At the GFN1-xTB (tight binding) level, HfTi3O8 (space group Cm) (-1.5% biaxial strain in the (100) plane, other dimensions held) (remark: doubtful) shows a hole mass (harmonic mean over directions) of 3.538 m_e.
At the DFT (PBE) level, Cl2 F4 K2 Re1 (space group P4/mmm, no. 123) shows a spin polarisation near the Fermi level of -4.99 % and a largest spin moment on one atom of 2.981 μB.